Computed values

- reaction HCOOH* → HCO* + OH* on Ru(0001) precovered with 1.3 (EtCp) per nm², A = 1.59 nm²: optB88-vdW//rev-vdW-DF2 (remark: the same calculation in rev-vdW-DF2 missed its lab check on clean surfaces' barriers; the clean surface's cell may differ in width) transition-state energy relative to that on the clean surface, both referenced to the gas phase -0.02 eV
- indium zinc oxide (amorphous, 1 In per 3 Zn), O atom (bonded to 2 In and 2 Zn; 3.91 Å from the defect) at an O vacancy holding one H (charge +1; as H on metal; the missing O was bonded to 1 In and 3 Zn; nearest metals Zn at 2.0 Å, Zn at 2.0 Å, In at 2.4 Å, Zn at 2.4 Å and Zn at 3.2 Å): HSE06 on r²SCAN geometries (remark: such values missed their lab check; a learned potential made the glass) ¹⁷O quadrupole coupling constant (C_Q) 3.88 MHz
- e + IrF2Cl → Cl + IrF2+ + 2e (dissociative ionization, gas phase): ωB97M-V//ωB97X-D3(BJ) (remark: not checked against measurements) thermodynamic energy threshold E_thr at 0 K 13.10 eV
- clean Ir(111) surface, Si atom (in C6H18N3Si; bonded to 3 N, and to Ir of the surface) of reacted SiH(NMe2)3 (split into C6H18N3Si (on Ir) and H (on Ir)), at a coverage of 0.98/nm²: PBEsol ΔSCF on r²SCAN+rVV10 geometries (remark: not checked against measurements; other products may be lower) core-level Si 2p3/2 binding-energy shift (relative to Si bonded to H and 3 N in gaseous SiH(NMe2)3, after adding the adsorbate-free surface's work function) 0.45 eV